Calculated properties

crystal & space group & method & result \\
\hline
Tl2SnSiTe4 & P21/c & r2SCAN+rVV10 & enthalpy of formation -0.26 eV per atom \\
SbSe & P-3m1 & G0W0@HSE06 with spin-orbit coupling & E$_{inv}$ (G0W0, negative for inverted bands) -0.14 eV; classification margin from one-shot GW 0.14 eV \\